Computed values

[DFT (LDA)] cubic BaCl2 (space group Fm-3m, #225), +0.5% [001] uniaxial strain: energy relative to the unstrained cell = 0.084 meV/atom, uniaxial stress, positive in tension = 0.222 GPa
[PBE+D3(BJ)] 1T-PtTe2: elastic constant C13 = 47.29 GPa, elastic constant C33 = 79.35 GPa, elastic constant C44 = 45.27 GPa, Poisson's ratio (Hill average) = 0.262, longitudinal speed of sound in a polycrystal = 3.532 km/s, transverse speed of sound in a polycrystal = 2.005 km/s
[GW (G0W0 from PBE)] ZrGeO4 (space group I-4m2, #119): calculated smallest direct gap = 5.232 eV
[rev-vdW-DF2] Ta4WN4Cl4 (space group P3m1, #156), under 6 GPa: density of states within about 0.4 eV of the Fermi level = 0.471 states/eV per atom
[SevenNet-0 (machine-learned potential)] ordered Ti0.5Zr0.5C (space group P4/mmm, #123), lattice parameters set to TiTaC2 values: elastic constant C44 = 109.4 GPa, Poisson's ratio (Hill average) = 0.258, longitudinal speed of sound in a polycrystal = 9.278 km/s, transverse speed of sound in a polycrystal = 5.298 km/s, elastic Debye temperature = 793.9 K
[rSCAN] MnFeCo2Ni4 (space group Pmm2): density of states within about 0.2 eV of the Fermi level = 0.658 states/eV per atom, spin polarisation near the Fermi level = -56.13 %, largest spin moment on one atom = 3.605 μB
[GFN1-xTB (tight binding)] Ti3GeO8 (space group Cmmm), +2.4% biaxial strain in the (010) plane: calculated smallest direct gap = 1.762 eV
[DFT-PBEsol] PdAuPb8 (space group C222, #21) (remark: doubtful): density of states within about 0.2 eV of the Fermi level = 0.559 states/eV per atom